{"formula": "ordered GaSe0.875S0.125", "sg": "No. 156", "case": "neutral missing Ga atom (v(Ga)) (site 5 of 8), 48-atom cell, from the pure elements", "xc": "PET-OMat-S+D3(BJ) (machine-learned potential)", "defect formation energy [eV]": 2.55}
{"formula": "ZnMg5O6", "sg": "No. 12", "case": "neutral missing O atom (v(O)) (next to 6 Mg), 36-atom cell, from the pure elements", "xc": "PBEsol+D3(BJ)", "remark": "doubtful: it includes the strain energy of another functional's geometry", "defect formation energy [eV]": 7.10}
{"formula": "Sn2Si3C2Ge3", "sg": "P1", "case": "neutral C vacancy (next to 1 Si), 30-atom cell, from the pure elements", "xc": "SevenNet-l3i5 (machine-learned potential)", "remark": "doubtful: it relaxed to a cell whose proportions differ from the given one's by over 8%", "defect formation energy [eV]": -0.94}
{"formula": "AlInBN3", "sg": "No. 8", "case": "neutral In-on-Al antisite (In(Al)) (site 1 of 2), 36-atom cell, from the pure elements", "xc": "BLYP+D3(BJ)", "remark": "doubtful: it includes the strain energy of another functional's geometry", "defect formation energy [eV]": 4.65}
{"formula": "Al3Cu", "sg": "No. 12", "case": "neutral Al-on-Cu antisite (Al(Cu)), 48-atom cell, Cu-rich", "xc": "PET-MAD-S 1.6 (machine-learned potential)", "defect formation energy [eV]": 0.35}
{"formula": "Al2Ru4NbTi", "sg": "No. 166", "case": "neutral B interstitial (B(i)), 32-atom cell, from the pure elements", "xc": "r2SCAN meta-GGA", "remark": "doubtful: it includes the strain energy of another functional's geometry", "defect formation energy [eV]": 0.79}
{"formula": "TaTiC2", "sg": "No. 166", "case": "neutral missing Ti atom (v(Ti)), 32-atom cell, from the pure elements", "xc": "r2SCAN meta-GGA", "remark": "doubtful: it includes the strain energy of another functional's geometry", "defect formation energy [eV]": 7.28}
{"formula": "Al2InP2As", "sg": "No. 156", "case": "neutral missing P atom (v(P)) (next to 3 Al and 1 In), 24-atom cell, from the pure elements", "xc": "SevenNet-0+D3(BJ) (machine-learned potential)", "defect formation energy [eV]": 2.96}
{"formula": "bismuth oxyselenide (Bi2O2Se)", "sg": "No. 139", "case": "neutral missing O atom (v(O)), 25-atom cell, from the pure elements", "xc": "GGA-PBEsol", "defect formation energy [eV]": 3.35}
{"formula": "kotoite-type Mg3B2O6", "case": "neutral missing B atom (v(B)), 44-atom cell, from the pure elements", "xc": "GGA-PBEsol", "defect formation energy [eV]": 10.57}
{"formula": "IrScAs", "sg": "No. 157", "case": "neutral N interstitial (N(i)), 27-atom cell, from the pure elements", "xc": "PET-MAD-S 1.6 (machine-learned potential)", "defect formation energy [eV]": 0.58}
{"formula": "Ta2Si3C5", "sg": "No. 160", "case": "neutral Li interstitial (Li(i)), 40-atom cell, from the pure elements", "xc": "GGA-PBEsol", "remark": "doubtful", "defect formation energy [eV]": 0.17}
{"formula": "ordered Cd0.25Hg0.25Zn0.5S", "sg": "No. 156", "case": "neutral Cd-on-Zn antisite (Cd(Zn)) (site 1 of 2), under +2.4% of biaxial strain in the (0001) plane, 32-atom cell, from the pure elements", "xc": "AM05", "remark": "doubtful: it includes the strain energy of another functional's geometry", "defect formation energy [eV]": 0.06}
{"formula": "Hf2SnSiO8", "sg": "I-4m2", "case": "neutral Hf vacancy (4-fold site), 24-atom cell, from the pure elements", "xc": "GGA-PBEsol", "defect formation energy [eV]": 17.44}
{"formula": "MnRb2S2", "sg": "No. 72", "case": "neutral missing Mn atom (v(Mn)), 30-atom cell, from the pure elements", "xc": "GGA-PBE", "remark": "not the ground state", "defect formation energy [eV]": 1.14}
{"formula": "ordered AlSe0.5S0.5", "sg": "No. 187", "case": "neutral Al-on-Se antisite (Al(Se)), 32-atom cell, from the pure elements", "xc": "PET-OMat-S+D3(BJ) (machine-learned potential)", "defect formation energy [eV]": 3.60}
{"formula": "GeAsSe", "case": "neutral Se-on-Ge antisite (Se(Ge)) (site 1 of 2) in a sheet, 24-atom cell, from the pure elements", "xc": "GGA-PBEsol", "remark": "doubtful: it includes the strain energy of another functional's geometry", "defect formation energy [eV]": 1.78}
{"formula": "HgZn2SeTe2", "sg": "No. 156", "case": "neutral Zn-on-Hg antisite (Zn(Hg)), 24-atom cell, from the pure elements", "xc": "PBE+D3", "remark": "doubtful: it includes the strain energy of another functional's geometry", "defect formation energy [eV]": -1.01}
{"formula": "SiC", "sg": "R3m", "case": "neutral Li interstitial, under +2% of biaxial strain in the (111) plane, 54-atom cell, C-rich", "xc": "MACE-MPA-0+D3(BJ) (machine-learned potential)", "defect formation energy [eV]": 0.92}
{"formula": "Ta2NbSi6", "sg": "C222", "case": "neutral Nb-on-Ta antisite, 36-atom cell, from the pure elements", "xc": "GGA-PBE", "defect formation energy [eV]": -0.26}
{"formula": "GaTh2", "sg": "No. 140", "case": "neutral missing Ga atom (v(Ga)), 24-atom cell, Th-rich", "xc": "r2SCAN+D3(BJ)-ATM+SOC", "remark": "doubtful: it includes the strain energy of another functional's geometry", "defect formation energy [eV]": 0.87}
{"formula": "lanthanum pentaphosphide (LaP5)", "sg": "No. 11", "case": "neutral missing La atom (v(La)), 36-atom cell, La-rich", "xc": "GGA-PBE", "remark": "doubtful: it includes the strain energy of another functional's geometry", "defect formation energy [eV]": 4.70}
{"formula": "beta-TaNO", "sg": "No. 14", "case": "neutral missing O atom (v(O)), 24-atom cell, from the pure elements", "xc": "SevenNet-l3i5 (machine-learned potential)", "defect formation energy [eV]": 5.59}
{"formula": "ordered MgSn0.5Si0.5N2", "sg": "No. 82", "case": "neutral Sn self-interstitial (Sn(i)), 32-atom cell, from the pure elements", "xc": "r2SCAN meta-GGA", "remark": "doubtful: it includes the strain energy of another functional's geometry", "defect formation energy [eV]": 8.62}